When a F interstitial (F_i) in Cs2ZrF6 (space group P-3m1, no. 164) is calculated with r2SCAN with HSE06 band edges, the emission linewidth at room temperature for electron capture by the 0 charge state is 0.98 eV. We ran HSE on P on Si's site next to interstitial H in Si2N2O (space group Cmc21) (remark: some electrons of P_Si–H_i(-4) may be the host's own; P_Si–H_i(-4) may not be converged; the host may rearrange around P_Si–H_i(-4)) and found that its metastable trap level E_t − E_v (3-/4-) is 5.78 eV and its metastable trap depth E_c − E_t (3-/4-) is 0.83 eV. We ran r²SCAN on the (20-1) surface plane of NiBi2 (space group C2/m, no. 12) (outermost layer a half-occupied layer of Bi, subsurface Bi) and found that its outward relaxation of surface Bi atoms relative to the slab center is -0.32 Å. When Pm on Ca's site in CaLaAgTe3 (space group P21/m) is calculated with HSE (remark: 4f levels left out), the trap level E_t − E_v (+/0) is 1.23 eV and the trap depth E_c − E_t (+/0) is 0.03 eV.